First-principles data

| crystal | case | theory | remark | result |
|---|---|---|---|---|
| bare bixbyite In2O3(111) | Cl atom (in ClH2Si; bonded to Si) of reacted SiH2Cl2 (split into ClH2Si (on O) and Cl (on In)), coverage 0.56 per nm² | r²SCAN+rVV10 | other products may be lower | Cl–Si bond length 2.13 Å; height along the surface normal, measured from the adsorbate-free slab's topmost heavy atom 1.5 Å |
| amorphous SiO2 slab with 2.1 –OSiMe3/nm² and 2.1 OH/nm² on its surface | Cl atom (bonded to Si of the surface) of reacted BCl3 (split into CH3BCl2 (with CH3 from the slab, with no bond to the surface) and Cl (on Si)), adsorption density 0.69 nm⁻² | r²SCAN+rVV10 | one small patch, and a learned potential made the glass; the surface is metastable, as it has a lower form; other products may be lower | adsorbate–surface Cl–Si bond length 2.08 Å; height along the surface normal, measured from the adsorbate-free slab's topmost heavy atom 0.0 Å |
| bare cubic TaN(100), distorted | Cl atom (bonded to Si, and to Ta of the surface; one of 3 alike) of intact adsorbed SiHCl3, coverage 0.65 per nm² | r²SCAN+rVV10 | the thin slab distorts; the surface is metastable, as it has a lower form; partly dissociated, with a bond stretched by over 18%; at best metastable, as a reacted form is lower | Cl–Si bond length 2.41 Å; adsorbate–surface Cl–Ta bond length 2.52 Å; height along the surface normal, measured from the adsorbate-free slab's topmost heavy atom 1.9 Å |
| bare, unpassivated (111) Cu2O | Cl atom (in Cl4Si2; bonded to Si; one of 3 alike) of reacted Si2Cl6 (split into Cl4Si2 (on Cu and O) and 2 × Cl (on Cu)), adsorption density 0.81 nm⁻² | r²SCAN+rVV10 | another termination may be more stable; the surface is metastable, as it has a lower form; other products may be lower | Cl–Si bond length 2.02 Å; height along the surface normal, measured from the adsorbate-free slab's topmost heavy atom 3.1 Å |
| Si0.5Ge0.5(100)-(2×1):Cl with one Cl per dimer atom | Cl atom (bonded to Si of the surface) of reacted ClF3 (split into Cl (on Si) and 3 × F (on Si)), adsorption density 0.82 nm⁻² | r²SCAN+rVV10 | one random arrangement of the alloy; other products may be lower | adsorbate–surface Cl–Si bond length 2.02 Å; height along the surface normal, measured from the adsorbate-free slab's topmost heavy atom 0.6 Å |